First-principles data

[PBEsol on r2SCAN+rVV10 geometries] anatase TiO₂:Gd (2 Gd replacing Ti, 1 O vacancy, 8-formula-unit cell), lowest-energy config. found, stress σ = 0, s.g. P1, ideal anatase axes a ≤ b (remark: not checked against measurements; the anatase cell is probably only metastable; the anatase cell is partly reconstructed): average oxygen Born charge along a = -2.61 e, average O Born charge Z* parallel to b = -2.56 e, site-averaged BEC of O along c = -2.75 e
[rev-vdW-DF2] SiHF3 adsorbed on Si-terminated NbSi2(10-12) (remark: some starts fell apart, so it may be short-lived): zero-point energy change on adsorption (ΔZPE) = 0.02 eV, adsorbate net charge from Bader charge analysis = -0.05 e, ΔΦ upon adsorption (1 adsorbate per 1.53 nm²) = 0.07 eV, highest adsorbate normal-mode frequency (harmonic approximation) = 2293 1/cm
[RPBE//rev-vdW-DF2] N₂H₄(ads) → 2 NH₂(ads) on Mo(110) with 7.1 preadsorbed F atoms per nm², slab cell with a surface area of 1.12 nm² (remark: not checked against measurements; the layer rearranges into a higher form than its reference, and a lower one may exist): reaction energy relative to isolated adsorbed species, without coadsorbate interactions = -1.94 eV
[PBE0-D3(BJ)//ωB97X-D3(BJ)] gas-phase dissociative electron attachment e⁻ + SiMe2(vinyl) → SiMe2⁻ + C2H3 (remark: not checked against measurements): thermodynamic threshold (T = 0 K) = 2.71 eV
[ωB97M-V//ωB97X-D3(BJ)] gaseous NbO(NH2), name: amidooxoniobium: Nb 4d character of the orbital vacated on vertical ionization = 54 %, Nb 5s character of the orbital vacated on vertical ionization = 26 %, O 2p character of the orbital vacated on vertical ionization = 6 %, N 2p character of the orbital vacated on vertical ionization = 5 %, ionized-orbital character not attributable to occupied free-atom shells (vertical ionization) = 9 %, RMS radius of the orbital vacated by vertical ionization = 1.6 Å
[r2SCAN+rVV10] cubic zinc-blende GaN with 8.33% of the cations substituted by Y, fully relaxed Ga₄₄Y₄N₄₈ supercell, one special quasi-random structure (remark: not checked against measurements): ΔE vs. wurtzite (B4) = 26.0 meV per formula unit
[rev-vdW-DF2] decomposition of surface-bound C₂H₅ to surface-bound CH₃CH and hydrogen adatom on Rh(211) (remark: not checked against measurements): reaction energy relative to isolated adsorbed species, without coadsorbate interactions = -0.20 eV
[HSE06 hybrid DFT] monoclinic HfO2 (P21/c), interstitial Co, charge 0, spin 1/2, about C1 symmetry, nucleus: O with 1 Co at 1.98 Å and 4 Hf at 2.17 to 2.32 Å, 1.98 Å from the atom with the most spin: ¹⁷O hyperfine coupling (A_xx + A_yy + A_zz)/3 = -13.5 MHz, ¹⁷O dipolar hyperfine coupling T (A∥ = a_iso + 2T) = -1.55 MHz, ¹⁷O quadrupole coupling constant = -2.47 MHz, quadrupole asymmetry parameter = 0.72, atomic spin population (Voronoi partitioning) = -0.014 electrons, s-orbital spin population in the atom's PAW sphere = 0.001 electrons
[HISS] diamond cubic Si (Fd-3m), C substitutional complexed with a Zn substitutional (CSi–ZnSi), N↑ − N↓ equivalent to 2 μB at q = 0 and 1 μB at q = -1 (remark: the spin is unsure; such values missed their lab check): emission FWHM at 0 K for electron capture in charge state 0 = 0.18 eV, emission FWHM at 0 K for hole capture in charge state -1 = 0.16 eV
[ωB97M-V/SMD//B3LYP-D4] second transition state in the aqueous cleavage of the Si-Cl bond of SiH2(SiH3)-Cl (a cluster model of silicon after a halogen's etch) by acid hydrolysis with H3O⁺, 3 further explicit waters, etchant at 1 mol/L, associative path; at this point: Si-Cl breaks and H transfer: Si-Cl Wiberg bond order (bond to the leaving group) = 0.19, charge of the central Si in Knizia's intrinsic atomic orbital scheme = 0.76 e, leaving Cl atom charge (IAO) = -0.66 e
[HSE06 hybrid DFT] α-quartz SiO2 (P3221), Al on Si's site next to interstitial H, charge +1, spin 1/2, about C1 symmetry, nucleus: O with 2 Si at 1.59 to 1.63 Å, 2.62 Å from the atom with the most spin (remark: HSE06, which gave the structure, may spread the hole too far): ¹⁷O hyperfine coupling (A_xx + A_yy + A_zz)/3 = -0.91 MHz, ¹⁷O dipolar hyperfine coupling T (A∥ = a_iso + 2T) = -4.80 MHz, ¹⁷O quadrupole coupling constant = -5.16 MHz, quadrupole asymmetry parameter = 0.17, atomic spin population (Voronoi partitioning) = 0.025 electrons, atomic p spin population ρ_p (PAW sphere) = 0.023 electrons
[LAK on r2SCAN geometries] amorphous mixed oxide of indium, gallium and zinc in the atomic proportions 1:3:2, Ga atom (bonded to 4 O; 3.66 Å from the defect) at an O vacancy holding two H (charge +2; as one H on metal and a hydroxyl; the missing O was bonded to 2 Ga and 1 Zn; nearest metals Ga at 1.9 Å, Ga at 2.0 Å, Zn at 2.9 Å, Ga at 3.3 Å and Ga at 3.3 Å) (remark: such values missed their lab check; a learned potential made the glass): ⁷¹Ga NMR quadrupolar coupling parameter C_Q = -14.0 MHz
[r2SCAN+rVV10] orthorhombic (Pca2_1) Hf₀.₅Zr₀.₅O₂(001) ferroelectric capacitor with Mo(110) electrodes at zero bias, 8 cation planes thick, ordered alloy, at -2% biaxial strain, bcc Mo strained to fit the film, abrupt single-domain model, polarization counted from cubic fluorite, planes counted from the interface that the polarization points away from (remark: not checked against measurements): local density of states at the Fermi energy in cation plane 7 = 0.0074 per eV per cation, local density of states at the Fermi energy in cation plane 8 = 0.18 per eV per cation
[rev-vdW-DF2] the reaction Ir(CH3)F5* → IrF5* + CH3* on Al/Ir-terminated IrAl(110) (remark: this method missed its lab check; only an estimate, as no saddle converged): E_TS − E_IS, with the adsorbed reactant as initial state = 1.11 eV
[r2SCAN meta-GGA] ZrN (Fm-3m), Cl at a vacancy trap on the N sublattice, Cl coordination: 6 Zr + 12 N (remark: rough, from a coarse k-mesh): relaxation volume ΔV_rel = 11.7 Å^3
[r2SCAN-D4//ωB97X-D3(BJ)] gas-phase dissociative ionization e⁻ + AsHMe → AsMe⁺ + H + 2 e⁻ (remark: not checked against measurements): thermodynamic threshold (T = 0 K) = 11.58 eV
[scalar-relativistic LDA] free pair of neutral iron and germanium atoms, zero of energy at infinitely separated atoms, lowest electronic state obtained (remark: not checked against measurements): interaction potential at an internuclear distance of 0.25 Å = 8723.1 eV, interaction potential at an internuclear distance of 0.3 Å = 5670.9 eV, interaction potential at an internuclear distance of 0.35 Å = 3896.8 eV, interaction potential at an internuclear distance of 0.4 Å = 2633.4 eV, interaction potential at an internuclear distance of 0.45 Å = 1815.2 eV, interaction potential at an internuclear distance of 0.5 Å = 1289.0 eV
[rev-vdW-DF2] inward diffusion of O at the Si-terminated MnP-type RhSi(011) surface, axes b < a < c, 1.3 O atoms/nm², from its most stable site up to 2.15 Å deep to that 2.15 to 4.3 Å deep (remark: not checked against measurements): overall activation barrier E_a (not ZPE-corrected) = 0.31 eV, ZPE correction to E_a = -0.03 eV, rate prefactor ν at 300 °C = 7.2e+12 s⁻¹
[RPBE ΔSCF on r2SCAN+rVV10 geometries] bare cubic TaN(100), distorted, C atom (in CH3In; bonded to 3 H and In) of reacted InMe3 (split into CH3In (on Ta) and 2 × CH3 (on Ta)), coverage 0.65 per nm² (remark: its lab check passed, but had no case like this; the thin slab distorts; the surface is metastable, as it has a lower form; the slab is probably too thin, so it may be 0.4 eV off; other products may be lower; the hole is probably overscreened in this small cell; a charge-transfer final state, so the main line may lie higher): C 1s core-electron binding energy (CEBE) from E_F on a scale anchored to one measured line = 284.52 eV
[rev-vdW-DF2//r2SCAN+rVV10] amorphous Al2O3 with 7.2 OH per nm², reaction O-H* + Hf(MeCp)2Me2 → O-Hf(MeCp)2Me* + CH4 (Hf(MeCp)2Me2 = dimethylbis(methylcyclopentadienyl)hafnium), 2.22 nm² cell (remark: r2SCAN+rVV10 missed its lab check on barriers; includes a surface proton's move; one patch of a glass that a learned potential made; the slab has a lower form): surface reaction barrier starting from the adsorbed state = 0.31 eV
[scalar-relativistic r2SCAN] free pair of neutral sulfur and thallium atoms, sign convention: + for a positive Tl end, state: lowest found: electric dipole moment μ(r = 1.3 Å) = 0.44 D, electric dipole moment μ(r = 1.4 Å) = 0.58 D, electric dipole moment μ(r = 1.5 Å) = 0.82 D, electric dipole moment μ(r = 1.6 Å) = 1.15 D, electric dipole moment μ(r = 1.8 Å) = 1.94 D, electric dipole moment μ(r = 2 Å) = 2.77 D
[HSE06 (relaxed in HSE06)] N_O defect in a-In-Ga-Zn-O with a cation ratio of In:Ga:Zn = 3:1:1, site: O, original coordination: 4 In (2.12, 2.24, 2.34, 2.37 Å) (remark: a learned potential made the glass; not checked against measurements, and a related check on crystals missed; one site in one model): (0/1−) charge transition level below the CBM = 0.76 eV, (0/1−) charge transition level above the VBM = 1.47 eV
[transition-state theory on ωB97M-V//r2SCAN+rVV10] amorphous Si3N4 with 4.3 NH2 and 4.3 NH per nm², reaction N-H* + Mo(NtBu)2(NMe2)2 → N-Mo(NtBu)2(NMe2)* + HNMe2 (Mo(NtBu)2(NMe2)2 = bis(tert-butylimido)bis(dimethylamido)molybdenum) at a full inhibitor layer of butanal (bound by butanal → C4H8O*; 0.9 per nm²), 1.16 nm² cell, gas at 10 Pa (remark: not checked against measurements; its edge-sharing tetrahedra may be unusually reactive; one patch of a glass that a learned potential made; the slab has a lower form; with estimated vibrations): log10(k_rev/s⁻¹) at 250 °C = 6.3, log10 γ (γ = reaction probability per collision) at 250 °C = -4.8
[PBE0-D3(BJ)//ωB97X-D3(BJ)] gas-phase dissociative ionization e⁻ + ZnH(NMe2) → ZnH⁺ + NMe2 + 2 e⁻ (remark: not checked against measurements): thermodynamic threshold (T = 0 K) = 10.73 eV
[PW6B95-D3(BJ)//ωB97X-D3(BJ)] gas-phase ligand exchange Mo(CH2CHCH2)Cp(CO)2 + AlCl3 → Mo(CH2CHCH2)Cl(CO)2 + AlCpCl2 (remark: not checked against measurements): enthalpy of reaction at 298 K = 158.1 kJ/mol
[HSE06-D3(BJ)//r2SCAN+rVV10] clean Si(001)-(2×1) under −1.5% biaxial strain, reaction In (adatom) + Si (top layer) → In (top layer) + Si (adatom) (incorporation of an adatom), in-plane supercell area 2.29 nm² (remark: not checked against measurements): energy change on incorporation (negative if favorable) = 0.74 eV
[optB88-vdW//rev-vdW-DF2] surface reaction Al(C₂H₅)₂Cl_ads → Al(C₂H₅)Cl_ads + C₂H₅_ads on RuAl(100), Al termination (remark: this method puts whole depositions too far uphill): reaction energy relative to isolated adsorbed species, without coadsorbate interactions = 0.33 eV
[transition-state theory on r2SCAN+rVV10] bare Ru(0001), reaction HfCp(NMe2)3 → Hf(C5H5)(NMe2)2* + NMe2* (HfCp(NMe2)3 = (cyclopentadienyl)tris(dimethylamido)hafnium) at a full inhibitor layer of iodoethane (bound by EtI → C2H4* + I* + ½ H2; 2.5 per nm²), 1.57 nm² cell, gas at 10 Pa (remark: not checked against measurements; from a constrained structure, not a true saddle; the inhibitors move aside, over an unknown barrier; with estimated vibrations): log₁₀ of the Arrhenius prefactor for the surface reaction starting from the adsorbed state, in s⁻¹, at 250 °C = 8.4, log k (base 10, k in s⁻¹) for the surface reaction from the adsorbed state at 250 °C = -15.6
[r2SCAN meta-GGA] amorphous InGaZnO4 of low density (5.53 g/cm³), O atom (bonded to 2 In, 1 Ga and 1 Zn; 3.23 Å from the defect) at an O vacancy holding one H (charge +1; as H on metal; the missing O was bonded to 3 Ga and 1 Zn; nearest metals Ga at 2.1 Å, Zn at 2.2 Å, Ga at 2.4 Å, Ga at 2.5 Å and Ga at 3.1 Å) (remark: such values missed their lab check; a learned potential made the glass; the structure isn't a minimum in HSE06): ¹⁷O quadrupolar coupling constant C_Q = 3.54 MHz, η (EFG) = 0.88
[r2SCAN+rVV10] fluorinated (-111)-oriented slab of monoclinic ZrO₂ with 18.0 × 10¹⁴ fluorine atoms per cm², ligand transfer F* + HCl → Cl* + HF, which hands Cl to a top Zr atom (originally bonded to 5 F and 3 O), 1.33 nm² slab cell (remark: the ligand ends on another atom; the starting site has a lower form; the surface is metastable, as it has a lower form): Cl-Zr distance in the product between the atoms that were meant to bond = 4.28 Å
[HSE06 (relaxed in HSE06)] an O vacancy in amorphous In-Ga-Zn oxide (In:Ga:Zn = 5:1:6), 162-atom sample no. 4, Fermi level at the conduction band minimum, against ½O2 (remark: a learned potential made the glass; not checked against measurements; corrected for the glass's own relaxation): lowest defect formation energy over all sites, charge state +2 = 2.17 eV, lowest defect formation energy over all sites, charge state 0 = 2.75 eV
[r2SCAN meta-GGA] N_O defect in a-In-Ga-Zn-O with a cation ratio of In:Ga:Zn = 4:1:1, charge +1, as N bonded to an O, with O bonded to In at 2.24 Å, In at 2.31 Å, and N bonded to Ga at 1.89 Å, Ga at 1.93 Å, In at 2.21 Å (remark: a learned potential made the glass): oxygen–nitrogen bond length = 1.477 Å, wavenumber of the highest harmonic normal mode of the defect in a frozen host = 870 1/cm, net atomic charge of that O from Bader analysis = -0.85 e, net atomic charge of that N from Bader analysis = -0.93 e